Cs2HgBr4 (Pnma) by r2SCAN+rVV10 => dNN(Hg–Br) 2.60 angstrom, dNN(Cs–Br) 3.60 angstrom
Ba6IrPdAg2 (R3) by DFT (r2SCAN) => dNN(Ba–Ir) 3.04 angstrom, dNN(Ba–Pd) 3.21 angstrom, dNN(Ba–Ag) 3.37 angstrom
Y4Ir3Ag (P4/mmm) by DFT (r2SCAN) => dNN(Y–Ir) 2.96 angstrom, dNN(Y–Ag) 3.03 angstrom
Y2Au4Zn (C2/m) by DFT (r2SCAN) => dNN(Au–Zn) 2.53 angstrom, distance between nearest gold atoms 2.83 angstrom, dNN(Y–Au) 2.90 angstrom
Zr5Ir2In4 (Pbam) by DFT (r2SCAN) => dNN(Zr–Ir) 2.68 angstrom, dNN(Ir–In) 2.89 angstrom, dNN(Zr–In) 3.09 angstrom
Li4AlCr3O8 (P2/m) by r2SCAN+U => dNN(Al–O) 1.91 angstrom, dNN(Cr–O) 1.99 angstrom, dNN(Li–O) 2.09 angstrom
La4MgAg3 (Pmmm) by DFT (r2SCAN) => dNN(La–Ag) 3.23 angstrom, dNN(La–Mg) 3.34 angstrom
NbAu3 (P4/mmm) by DFT (r2SCAN) => dNN(Nb–Au) 2.88 angstrom, distance between nearest gold atoms 2.91 angstrom
Ca2Bi (I4/mmm) by r2SCAN+rVV10 => dNN(Ca–Bi) 3.20 angstrom
LiAgBr4 (C2/c) by r2SCAN+rVV10 => dNN(Ag–Br) 2.47 angstrom, dNN(Li–Br) 2.57 angstrom
AgGaI4 (I-4) by r2SCAN+rVV10 => dNN(Ga–I) 2.57 angstrom, dNN(Ag–I) 2.82 angstrom
Ca2SeF2 (I4/mmm) by DFT (r2SCAN) => dNN(Ca–F) 2.31 angstrom, dNN(Ca–Se) 3.18 angstrom
Ce2CdN2Se2 (P42/nmc) by DFT (r2SCAN) => dNN(Ce–N) 2.27 angstrom, dNN(Cd–Se) 2.66 angstrom
La2AcPuO8 (P2/m) by DFT (r2SCAN) => dNN(Pu–O) 1.94 angstrom, dNN(La–O) 2.35 angstrom, dNN(Ac–O) 2.47 angstrom
Sc12Co5Sn (Immm) by DFT (r2SCAN) => distance between nearest cobalt atoms 2.15 angstrom, dNN(Sc–Co) 2.49 angstrom, dNN(Sc–Sn) 3.12 angstrom
K2SrZnBi2 (Pmc21) by r2SCAN+rVV10 => dNN(Zn–Bi) 2.90 angstrom, dNN(K–Bi) 3.37 angstrom, dNN(Sr–Bi) 3.39 angstrom